When PdAuCuSn2 intermetallic in P3m1 is calculated with DFT-PBEsol, the second-order elastic constant C33 is 190.3 GPa, the second-order elastic constant C44 is 19.37 GPa, the direction-averaged Drude plasma frequency is 5.947 eV, the ab-plane unscreened plasma frequency is 6.497 eV, the intraband plasma energy for polarisation parallel to the c axis is 4.655 eV and the (ρλ)_avg over directions is 13.11 10⁻¹⁶ Ω m². When Rb5CuO2Te in P4/mmm is calculated with HISS, the second-order elastic constant C33 is 42.02 GPa, the second-order elastic constant C44 is 6.47 GPa, the Poisson's ratio (Hill) is 0.317, the longitudinal sound speed in the polycrystalline material is 3.096 km/s, the aggregate shear-wave velocity VS is 1.602 km/s and the Debye temperature from elastic wave velocities is 167.2 K. We ran DFT-PBEsol on SrScPt2Zn intermetallic in I-4m2 and found that its second-order elastic constant C33 is 156.6 GPa, its second-order elastic constant C44 is 30.49 GPa, its direction-averaged Drude plasma frequency is 3.788 eV, its ab-plane unscreened plasma frequency is 3.489 eV, its intraband plasma energy for polarisation parallel to the c axis is 4.325 eV and its (ρλ)_avg over directions is 19.04 10⁻¹⁶ Ω m². We ran vdW-DF2 on Mg2SeTe in P4/mmm and found that its second-order elastic constant C33 is 81.70 GPa, its second-order elastic constant C44 is 34.67 GPa, its Poisson's ratio (Hill) is 0.225, its longitudinal sound speed in the polycrystalline material is 4.561 km/s, its aggregate shear-wave velocity VS is 2.718 km/s and its Debye temperature from elastic wave velocities is 304.7 K. When Nb7V intermetallic in I4/mmm is calculated with DFT-PBEsol, the second-order elastic constant C33 is 266.1 GPa, the second-order elastic constant C44 is 18.81 GPa, the Poisson's ratio (Hill) is 0.423, the longitudinal sound speed in the polycrystalline material is 5.082 km/s, the aggregate shear-wave velocity VS is 1.860 km/s and the Debye temperature from elastic wave velocities is 244.6 K. We ran DFT-PBEsol on ilmenite SnTiO3 and found that its second-order elastic constant C33 is 19.49 GPa, its second-order elastic constant C44 is 9.54 GPa and its Poisson's ratio (Hill) is 0.227. We ran SG4 on Na2Li2CaP2 in R-3m and found that its second-order elastic constant C33 is 50.04 GPa, its second-order elastic constant C44 is 28.85 GPa, its Poisson's ratio (Hill) is 0.197, its longitudinal sound speed in the polycrystalline material is 6.180 km/s, its aggregate shear-wave velocity VS is 3.796 km/s and its Debye temperature from elastic wave velocities is 466.1 K. When RhCu4 intermetallic in I4/m is calculated with DFT-PBEsol, the second-order elastic constant C33 is 235.5 GPa, the second-order elastic constant C44 is 89.42 GPa, the Poisson's ratio (Hill) is 0.355, the longitudinal sound speed in the polycrystalline material is 5.196 km/s, the aggregate shear-wave velocity VS is 2.466 km/s and the Debye temperature from elastic wave velocities is 362.2 K. When ZrTiAg intermetallic in P4/nmm is calculated with DFT-PBEsol, the second-order elastic constant C33 is 153.9 GPa, the second-order elastic constant C44 is 62.94 GPa, the direction-averaged Drude plasma frequency is 3.954 eV, the ab-plane unscreened plasma frequency is 4.115 eV, the intraband plasma energy for polarisation parallel to the c axis is 3.611 eV and the (ρλ)_avg over directions is 12.98 10⁻¹⁶ Ω m². When InGa in P4/mmm is calculated with DFT-PBEsol, the second-order elastic constant C33 is 60.12 GPa, the second-order elastic constant C44 is 14.00 GPa, the Poisson's ratio (Hill) is 0.429, the longitudinal sound speed in the polycrystalline material is 2.934 km/s, the aggregate shear-wave velocity VS is 1.032 km/s and the Debye temperature from elastic wave velocities is 125.1 K. When Mo3S3Se2Te in P3m1 is calculated with rVV10, the second-order elastic constant C33 is 48.78 GPa, the second-order elastic constant C44 is 6.60 GPa and the Poisson's ratio (Hill) is 0.285. We ran DFT-HSE06 on Y3PtAl3Si2 in P-62m and found that its second-order elastic constant C33 is 210.9 GPa, its second-order elastic constant C44 is 103.8 GPa, its Poisson's ratio (Hill) is 0.227, its longitudinal sound speed in the polycrystalline material is 5.899 km/s, its aggregate shear-wave velocity VS is 3.506 km/s and its Debye temperature from elastic wave velocities is 431.4 K. When lithium cadmium indium selenide (LiCd2InSe4) in I-42m is calculated with DFT-PBEsol, the second-order elastic constant C33 is 53.55 GPa, the second-order elastic constant C44 is 21.03 GPa, the max. Γ phonon freq. (computed cell) is 335.1 cm^-1, the Poisson's ratio (Hill) is 0.344, the longitudinal sound speed in the polycrystalline material is 3.422 km/s and the aggregate shear-wave velocity VS is 1.667 km/s. We ran DFT-r2SCAN on silver gallium indium sulfide (Ag2GaInS4) in I-4 and found that its second-order elastic constant C33 is 74.03 GPa, its second-order elastic constant C44 is 21.85 GPa, its Poisson's ratio (Hill) is 0.377, its longitudinal sound speed in the polycrystalline material is 4.253 km/s, its aggregate shear-wave velocity VS is 1.890 km/s and its Debye temperature from elastic wave velocities is 223.2 K. We ran DFT-HSE06 on tantalum copper germanide (TaCuGe2) in P4/nmm and found that its second-order elastic constant C33 is 225.9 GPa, its second-order elastic constant C44 is 89.13 GPa, its Poisson's ratio (Hill) is 0.274, its longitudinal sound speed in the polycrystalline material is 5.034 km/s, its aggregate shear-wave velocity VS is 2.810 km/s and its Debye temperature from elastic wave velocities is 376.8 K. We ran vdW-DF2 on indium gallium telluride (In2GaTe3) in P-3m1 and found that its second-order elastic constant C33 is 33.76 GPa, its second-order elastic constant C44 is 9.21 GPa, its Poisson's ratio (Hill) is 0.328, its longitudinal sound speed in the polycrystalline material is 2.636 km/s, its aggregate shear-wave velocity VS is 1.335 km/s and its Debye temperature from elastic wave velocities is 137.1 K. We ran DFT-PBEsol on MgPt2Ga in P4/mmm and found that its second-order elastic constant C33 is 232.8 GPa, its second-order elastic constant C44 is 73.33 GPa, its direction-averaged Drude plasma frequency is 7.254 eV, its ab-plane unscreened plasma frequency is 5.921 eV, its intraband plasma energy for polarisation parallel to the c axis is 9.366 eV and its (ρλ)_avg over directions is 11.49 10⁻¹⁶ Ω m². When titanium molybdenum niobium carbide (Ti2MoNbC4) in P4mm is calculated with DFT-PBEsol, the second-order elastic constant C33 is 661.1 GPa, the second-order elastic constant C44 is 172.2 GPa, the Poisson's ratio (Hill) is 0.224, the longitudinal sound speed in the polycrystalline material is 9.243 km/s, the aggregate shear-wave velocity VS is 5.512 km/s and the Debye temperature from elastic wave velocities is 836.3 K. When CaRhNiGa2 in I-4m2 is calculated with DFT-PBEsol, the second-order elastic constant C33 is 144.1 GPa, the second-order elastic constant C44 is 42.86 GPa, the direction-averaged Drude plasma frequency is 4.625 eV, the ab-plane unscreened plasma frequency is 4.270 eV, the (ρλ)_avg over directions is 13.95 10⁻¹⁶ Ω m² and the ab-plane ρ × λ is 15.55 10⁻¹⁶ Ω m². When LaNb2Ru3 intermetallic in P4/mmm is calculated with DFT-PBEsol, the second-order elastic constant C33 is 299.1 GPa, the second-order elastic constant C44 is 40.73 GPa, the Poisson's ratio (Hill) is 0.330, the longitudinal sound speed in the polycrystalline material is 5.050 km/s, the aggregate shear-wave velocity VS is 2.545 km/s and the Debye temperature from elastic wave velocities is 327.4 K. When rubidium mercury aluminum fluoride (RbHgAlF6) in P312 is calculated with HISS+SOC, the second-order elastic constant C33 is 29.39 GPa, the second-order elastic constant C44 is 11.39 GPa, the Poisson's ratio (Hill) is 0.337, the longitudinal sound speed in the polycrystalline material is 3.326 km/s, the aggregate shear-wave velocity VS is 1.650 km/s and the Debye temperature from elastic wave velocities is 211.7 K. We ran DFT-PBEsol on Ba2PdCuAl6 in R-3m and found that its second-order elastic constant C33 is 113.2 GPa, its second-order elastic constant C44 is 34.73 GPa, its Poisson's ratio (Hill) is 0.245, its longitudinal sound speed in the polycrystalline material is 5.077 km/s, its aggregate shear-wave velocity VS is 2.949 km/s and its Debye temperature from elastic wave velocities is 346.6 K. When CGe3Si8 in P3m1 is calculated with DFT-PBEsol, the second-order elastic constant C33 is 209.2 GPa, the second-order elastic constant C44 is 53.94 GPa, the Poisson's ratio (Hill) is 0.246, the HV (empirical estimate) is 8.518 GPa, the longitudinal sound speed in the polycrystalline material is 7.113 km/s and the aggregate shear-wave velocity VS is 4.126 km/s. We ran DFT-PBEsol on Ga2AlBSb4 in R3m and found that its second-order elastic constant C33 is 129.3 GPa, its second-order elastic constant C44 is 30.49 GPa, its Poisson's ratio (Hill) is 0.260, its HV (empirical estimate) is 5.110 GPa, its longitudinal sound speed in the polycrystalline material is 4.431 km/s and its aggregate shear-wave velocity VS is 2.523 km/s. When HfZrGa in P4/nmm is calculated with DFT-PBEsol, the second-order elastic constant C33 is 238.5 GPa, the second-order elastic constant C44 is 45.57 GPa, the Poisson's ratio (Hill) is 0.319, the longitudinal sound speed in the polycrystalline material is 4.310 km/s, the aggregate shear-wave velocity VS is 2.220 km/s and the Debye temperature from elastic wave velocities is 273.6 K. When Hf3STe5 in P3m1 is calculated with rVV10, the second-order elastic constant C33 is 40.77 GPa, the second-order elastic constant C44 is 12.08 GPa and the Poisson's ratio (Hill) is 0.238. When copper indium chloride (CuInCl4) in I-4 is calculated with DFT-PBEsol, the second-order elastic constant C33 is 16.08 GPa, the second-order elastic constant C44 is 7.16 GPa, the longitudinal sound speed in the polycrystalline material is 1.831 km/s, the aggregate shear-wave velocity VS is 1.147 km/s and the Debye temperature from elastic wave velocities is 125.1 K. When GaAl3As3Sb in R3m is calculated with DFT-PBEsol, the second-order elastic constant C33 is 128.8 GPa, the second-order elastic constant C44 is 32.79 GPa, the max. Γ phonon freq. (computed cell) is 367.5 cm^-1, the Poisson's ratio (Hill) is 0.264, the HV (empirical estimate) is 5.551 GPa and the longitudinal sound speed in the polycrystalline material is 5.196 km/s. When hafnium zirconium titanium nitride (HfZr3Ti2N6) in P-3m1 is calculated with DFT-PBEsol, the second-order elastic constant C33 is 454.5 GPa, the second-order elastic constant C44 is 211.0 GPa, the Poisson's ratio (Hill) is 0.241, the longitudinal sound speed in the polycrystalline material is 7.931 km/s, the aggregate shear-wave velocity VS is 4.630 km/s and the Debye temperature from elastic wave velocities is 689.3 K. We ran DFT-r2SCAN on cesium indium ruthenium hydride (CsInRuH6) in P312 and found that its second-order elastic constant C33 is 59.83 GPa, its second-order elastic constant C44 is 0.74 GPa and its Poisson's ratio (Hill) is 0.394. We ran DFT-PBEsol on LaScPt2Ga2 in P-3m1 and found that its second-order elastic constant C33 is 127.5 GPa, its second-order elastic constant C44 is 17.58 GPa, its direction-averaged Drude plasma frequency is 4.104 eV, its ab-plane unscreened plasma frequency is 4.060 eV, its intraband plasma energy for polarisation parallel to the c axis is 4.190 eV and its (ρλ)_avg over directions is 15.25 10⁻¹⁶ Ω m². We ran DFT-PBEsol on Y2Pt3Cu intermetallic in R-3m and found that its second-order elastic constant C33 is 284.2 GPa, its second-order elastic constant C44 is 54.40 GPa, its direction-averaged Drude plasma frequency is 3.952 eV, its ab-plane unscreened plasma frequency is 3.492 eV, its intraband plasma energy for polarisation parallel to the c axis is 4.739 eV and its (ρλ)_avg over directions is 14.20 10⁻¹⁶ Ω m².